Computed values

Task: estimate the hybrid DFT (HSE06) result for a single germanium vacancy near the boundary between SiO₂ and (001) Si₀.₇₅Ge₀.₂₅ pseudomorphically strained to silicon (z = 2.1 Å into Si₀.₇₅Ge₀.₂₅, with z = 0 at interface 1, site surrounded by 1 Ge and 3 Si nearest neighbours) (remark: one site in one model; the defect moves or rebonds away from this site; its rebonding leaves an atom further out short of a bond).
Answer: largest Hirshfeld spin of one atom, on Si (charge state -1) 0.56 μB

Task: estimate the DD-r²SCAN result for the Bi_Si–Siᵢ center in diamond cubic Si (μ_tot(q = +1) = 0 μB, μ_tot(q = 0) = 1 μB, q = +1 in a metastable atomic configuration) (remark: it has rearranged away from the named sites; such barriers missed their lab check, and real ones can be far lower).
Answer: classical capture barrier from the configuration-coordinate curves (hole capture at charge 0) 0.88 eV and Marcus capture barrier (hole capture at charge 0) 0.35 eV

Q: What does r²SCAN on HSE06 geometries give for the C_O–Cl_O center in beta-Ga₂O₃ (C2/m) (charge 0, spin 1/2, on the O site with 3 Ga at a mean 1.91 Å and the O site with 4 Ga at a mean 2.01 Å, about Cs symmetry, nucleus: Ga with 5 O at 1.91 to 2.09 Å and 1 C at 2.19 Å, 2.19 Å from the atom with the most spin) (remark: this charge is never the stable one)?
A: The quadrupole coupling eQVzz/h of ⁶⁹Ga is 10.5 MHz and the net spin on the atom (in its Voronoi cell) is 0.082 electrons.

Q: What does HSE06 (partly with r²SCAN force constants) + T-matrix and Boltzmann transport give for the point defect Cr_Al in w-AlN (defect conc. 1E20/cm3, q = -1, 4 unpaired e⁻, directional avg., excl. free-carrier scattering) (remark: the same calculation in r2SCAN missed its lab check on dopants that give free carriers; the defect's scattering is probably a little low; leaves out scattering by the defect's spin or reorientation)?
A: The reduction of the lattice thermal conductivity at 300 K is 59 % and the added thermal resistivity at 300 K is 4.2 m K/kW.

Q: What does DD-PBE0 on HSE06 geometries give for Ta on Al's site in α-Al2O3 (R-3c) (charge -3, spin 1/2, about C1 symmetry, nucleus: O with 3 Al at 1.80 to 2.10 Å and 1 Ta at 2.15 Å, 2.15 Å from the atom with the most spin) (remark: this charge is never the stable one)?
A: The isotropic ¹⁷O hyperfine coupling a is -15.7 MHz, the axial ¹⁷O hyperfine coupling b (A∥ = a + 2b) is -6.57 MHz, the quadrupole coupling eQVzz/h of ¹⁷O is 2.84 MHz and the net spin on the atom (in its Voronoi cell) is 0.056 electrons.

Q: What does DFT (r2SCAN) give for an O atom (bonded to 4 Zn; 3.82 Å from the defect) at interstitial H (charge -1; as a hydroxyl; nearest metals Zn at 2.2 Å, Zn at 2.5 Å, Zn at 2.6 Å, In at 2.8 Å and In at 2.9 Å) in amorphous ternary oxide containing indium and zinc in a mole ratio of 1 to 2 (remark: such values missed their lab check; a learned potential made the glass; it may ionize in a larger cell; metals trap two of the electrons, and in HSE06 such forms are almost never as stable as charge +1)?
A: The quadrupole coupling C_Q of ¹⁷O is 1.76 MHz and the field-gradient asymmetry η is 0.87.

Task: estimate the rev-vdW-DF2 result for Ru(acac)3 adsorbed on Ru(10-15) precovered with 5.9 Al per nm² (1.69 nm² cell, acac: acetylacetonate) (remark: this method missed its lab check on clean surfaces; the clean surface was searched harder than the layer; it binds differently on the clean surface).
Answer: change in adsorption energy from the clean surface (positive if weaker) 2.76 eV

Q: What does harmonic transition-state theory on RPBE//rev-vdW-DF2 give for the reaction Al(Me-amd)(C2H5)2* → Al(Me-amd)(C2H5)* + C2H5* on Al/Cu-terminated θ-CuAl2(101) (Me-amd: N,N'-dimethylacetamidinate) (remark: the reactant is unbound in this method, so this means little)?
A: The log10 of the forward rate constant in s⁻¹ (200 °C) is 9.3, the log10 of the forward rate constant in s⁻¹ (300 °C) is 9.9 and the log10 of the forward rate constant in s⁻¹ (400 °C) is 10.3.

Q: What does DFT (r2SCAN) give for the Mg_Si–Fᵢ center in 4H-SiC (4H polytype, charge -1, C1 but nearly Cs symmetry, local vibrational mode: the 2nd highest of 6 found about its light atoms, mostly of atoms other than the defect's F and Mg) (remark: the structure changed as it relaxed; further local modes may be missing; may lie within the host's longitudinal optical band)?
A: The isotope shift of the harmonic wavenumber (¹³C in place of ¹²C at a C 2.08 Å from the defect's Mg) is -18.8 cm-1.

Task: estimate the r²SCAN with HSE06 band edges result for the point defect Hf_In in ordered In₀.₂₅Al₀.₇₅P (P4̄3m) (ordered alloy) (remark: a further charge may be stable; this method missed its lab check).
Answer: highest stable charge 1 e and lowest stable charge 0.00 e

Q: What does TASK give for Al_Si near the SiO₂/Al₀.₂₅Ga₀.₇₅N polar-face interfaces (2.4 Å into amorphous SiO₂ from interface 1 (metal-polar Al₀.₂₅Ga₀.₇₅N(0001)/SiO₂), site bonded to 4 O) (remark: one site in one model; involves a charge at which the stack's own anions bond to each other; the same calculation in HSE06 missed its lab check)?
A: The effective correlation energy U (charge 0) is 0.62 eV.

Task: estimate the PBEsol on r²SCAN+rVV10 geometries result for an antipolar o-ZrO₂ (001) film (Pbca, freestanding, 6 cation layers thick) (indexed on a 10.1 × 5.3 × 5.1 Å cell, clean surfaces, 1 Ge substituting for Zr per 53 Å² cell, dopants in the subsurface cation layer) (remark: the same calculation in r2SCAN+rVV10 missed its lab check).
Answer: segregation energy from the film's middle (negative if favorable) -0.610 eV per Ge

Q: What does harmonic transition-state theory on optB88-vdW//rev-vdW-DF2 give for the reaction Rh(EtCp)(chd)* + O* → Rh(cyclo[CH2CHCHCHCHCH])(EtCp)* + OH* on Rh(111) (chd: 1,3-cyclohexadiene) (remark: the same calculation in rev-vdW-DF2 missed its lab check on barriers; an adsorbate's ring lies on the surface, and has nearly left its metal)?
A: The log10 of the backward rate constant in s⁻¹ (300 °C, per site at unit coverages) is -12.4.

Q: What does ωB97M-V//ωB97X-D3(BJ) give for the product complex of the gas-phase protolysis Ir(Me-amd)(CO)2 + HI → IrI(CO)2 + HMe-amd (singlet; HMe-amd: N,N'-dimethylacetamidine, Me-amd: N,N'-dimethylacetamidinate) (remark: not checked against measurements)?
A: The enthalpy at 298 K relative to the separated reactants is -157.1 kJ/mol.

Q: What does DFT (r2SCAN) give for Au on C's site in C (Fd-3m) (net spin 1 μB at charge +2 and 2 μB at charge +1) (remark: the spin is unsure; from an extrapolated curve; such values missed their lab check)?
A: The relaxation energy (charge +2, from the geometry of charge +1) is 0.16 eV and the Huang Rhys factor (charge +2, from the geometry of charge +1) is 5.5.

Task: estimate the HSE06 on r²SCAN geometries result for an H atom (neighbours Zn at 1.66 Å (which has 3 O), Zn at 1.68 Å (3 O); nearest O at 2.78 and 2.96 Å) at an O vacancy holding one H (charge +1; as H on metal; the missing O was bonded to 4 Zn; nearest metals Zn at 2.0 Å, Zn at 2.0 Å, Zn at 2.9 Å, Zn at 2.9 Å and Zn at 3.3 Å) in amorphous In-Ga-Zn oxide (In:Ga:Zn = 1:3:6) (remark: such values missed their lab check, which had only other elements; a learned potential made the glass).
Answer: quadrupole coupling C_Q of ²H 0.050 MHz and field-gradient asymmetry η 0.89